| Compound | Theory | Remark | Migration barrier of the pair of substitutional Mg and a vacancy on Cu sites (along [001]) [eV] | Migration barrier of the pair of substitutional Mg and a vacancy on Cu sites (along [2-30]) [eV] | Migration barrier of the Mg interstitial or interstitialcy (along [001]) [eV] | Migration barrier of the Mg interstitial or interstitialcy (along [2-30]) [eV] |
|---|---|---|---|---|---|---|
| Mg diffusion along the Σ13 (320)[001] symmetric tilt grain boundary in fcc Cu | DFT-PBEsol | the same calculation in r2SCAN missed its lab check | 1.30 | 1.65 | 1.38 | 2.11 |